Simulation summary

| crystal | theory | remark | relative energy of substitutional Zr, referenced to the most stable Zr state there [eV] | energy of the Zr–vacancy complex on Cu sites above the most stable Zr configuration there [eV] |
|---|---|---|---|---|
| transgranular (lattice) diffusion of Zr in fcc Cu | RPBE | the same calculation in r2SCAN missed its lab check | 0.00 | 0.81 |